Computed values

Within r2SCAN, an O atom (bonded to 1 In and 3 Zn at 1.93 to 2.23 Å) in a-InZnO (In:Zn = 1:5) (defect-free, quenched sample 6) (remark: such values missed their lab check; a learned potential made the glass) is found to have a quadrupole coupling C_Q of ¹⁷O of -1.83 MHz and a field-gradient asymmetry η of 0.41.